Calculated properties

According to DFT-r2SCAN, zinc monoxide (ZnO) in No. 186 (wurtzite, (10-10)[0001] shear, all other stress components relaxed) (remark: past the first instability in r2SCAN) has a true shear stress (at 31.5% shear strain) of 11.5 GPa, a true shear stress (at 32.6% shear strain) of 11.5 GPa and a true shear stress (at 35% shear strain) of 11.2 GPa.

According to DFT-PBEsol, AlNb<sub>2</sub>C MAX phase (DFT-r2SCAN optimised crystal structure) has a mean Fermi velocity of 5.63 ×10⁵ m/s.

At the HISS level, the peroxide state of self-trapped holes (charge +2) in amorphous In-Zn oxide with cation ratio In:Zn = 1:1 (on atoms within a few Å of an O site at the top of the valence band, originally bonded to Zn at 1.95 Å, Zn at 1.97 Å, Zn at 2.00 Å, In at 2.23 Å, Fermi level at the conduction band minimum, against the perfect film) (remark: a learned potential made the glass; not checked against measurements, and a related check on crystals missed; one site in one model) shows a formation energy (charge +2) of 3.90 eV.

According to DFT-PBEsol, rutile-phase TiO<sub>2</sub> with 1 substitutional Zr on the Ti sublattice per 8-formula-unit supercell (P1 film, (101) orientation, epitaxially clamped to MoO<sub>2</sub>, axes of the rutile aristotype) (remark: not checked against measurements; for one orientation of the dopants) has a lattice constant a of 4.644 Å, a lattice constant b of 4.846 Å, a lattice constant c of 2.959 Å, a volume per formula unit of 33.27 Å³ and a largest deviation of a cell angle from 90° of 1.8 degrees.

According to RPBE on rescaled r2SCAN geometries, interstitial C in Ir in Fm-3m (most stable site, C next to 6 Ir, C taken from diamond) (remark: the same calculation in r2SCAN missed its lab check on heats of solution) has a solution energy (without zero-point energy) of 2.46 eV.

According to PBE0-D3(BJ)//ωB97X-D3(BJ), the gas-phase dissociative electron attachment e⁻ + BCl(AsH3) → BCl⁻ + AsH3 (remark: not checked against measurements; the neutral has a lower form) has a thermochemical threshold energy at 0 K of -0.03 eV.

According to r2SCAN with HSE06 band edges, Fe<sub>i</sub> in indium mononitride (InN) (using elemental reference phases for the atomic chemical potentials) (remark: an unsure finite-size correction; a lower state may be missing; not checked against measurements) has a formation energy with Fermi level in mid gap of 0.55 eV and a most stable charge with Fermi level in mid gap of 2 e.

At the rev-vdW-DF2 level, O<sub>2</sub>* on Cl-precovered Rh(111), 6.0 Cl nm⁻² (supercell area of 1.01 nm²) shows a net Bader charge on the adsorbate of -0.60 e, a work function change on adsorption of 0.33 eV and a highest harmonic wavenumber of the adsorbate of 820 cm-1.

According to ωB97M-V//r2SCAN+rVV10, the etch reaction MgF2(s) + HBr(g) → MgFBr(g) + HF(g) of periodic bulk crystal of MgF<sub>2</sub> in P42/mnm (remark: only r2SCAN+rVV10 has a lab check's verdict) has an overall reaction energy per atom removed of 3.87 eV.

According to transition-state theory on r2SCAN+rVV10, an adsorbed Al monomer on fully Cl-capped Si(111) (one Cl per topmost Si) (remark: this method missed its lab check on barriers; may depend on the cell and k-mesh) has a rate per path of hopping in the easiest direction (25 °C) of 1.1e+10 s⁻¹, a rate per path of hopping in the easiest direction (100 °C) of 3.2e+10 s⁻¹ and a rate per path of hopping in the easiest direction (250 °C) of 1.2e+11 s⁻¹.

At the DFT-r2SCAN level, Se<sub>C</sub> in 4H-carborundum in No. 186 (lattice site of multiplicity 2 and Wyckoff letter b, bonded to 4 Si, bond lengths averaging 1.88 Å) (remark: this charge state isn't settled) shows a Bader charge of the Se atom (defect charge +2) of -1.55 e and a Bader charge of the Se atom (defect charge 0) of -1.50 e.

According to rev-vdW-DF2//r2SCAN+rVV10, the etch step *Al + *OH + HF(g) + NH3(g) → *Al-F + H2O(g) + NH3(g) (HF turning OH into H2O, with NH3 as the proton's relay) on OH-covered amorphous Al<sub>2</sub>O<sub>3</sub> (7.2 nm⁻²) (1.11 nm² supercell) (remark: not checked against measurements; one patch of a glass that a learned potential made; other bonds change too; the surface is metastable, as it has a lower form) has a reaction energy (from the separated reactants to the separated products, at the best site found) of -0.68 eV.

According to harmonic transition-state theory on optB88-vdW//rev-vdW-DF2, CH<sub>3</sub>C(CH<sub>3</sub>)NC* → CH<sub>3</sub>C(CH<sub>2</sub>)NC* + H* on Si-precovered Ni/Si-terminated NiSi(111) (13.0 Si/nm²) (supercell area of 1.16 nm²) (remark: the same calculation in rev-vdW-DF2 missed its lab check on clean surfaces' barriers; the surface itself rearranges) has a log10 of the backward rate constant in s⁻¹ (300 °C, per site at unit coverages) of 4.6.

According to DFT-r2SCAN, an O atom (bonded to 1 In and 3 Zn; 2.67 Å from the defect) at an O vacancy holding two H (charge 0; as two H on metals; the missing O was bonded to 1 In and 3 Zn; nearest metals Zn at 1.9 Å, Zn at 2.1 Å, In at 2.1 Å, Zn at 2.8 Å and Zn at 3.3 Å) in amorphous oxide with a metal composition of In:Ga:Zn = 3:1:1 (remark: such values missed their lab check; a learned potential made the glass) has a quadrupole coupling C_Q of ¹⁷O of 1.96 MHz and a field-gradient asymmetry η of 0.28.

At the RPBE//r2SCAN+rVV10 level, an inhibitor layer of butylamine (bound by BuNH2 → C4H10N* + ½ H2) on bare Cu(111) (1.48 nm² cell) (remark: r2SCAN+rVV10 missed its lab check on layers' densities and losses) shows a reaction energy per added molecule (from 4 to 4.7 per nm²) of 1.43 eV and a reaction energy per added molecule (from 4.7 to 5.4 per nm²) of 1.69 eV.

According to TASK on r2SCAN geometries, the intrinsic stacking fault on (111) in ZnTe in F-43m (under 3% tensile strain along the plane's normal, counting the work against that constant stress, repeated every 51 Å) (remark: not checked against measurements; a shift away from the gap comes only from the repetition) has a computed band gap narrowing of 0.000 eV, a valence band edge relative to the perfect crystal's of 0.006 eV and a conduction band edge relative to the perfect crystal's of 0.006 eV.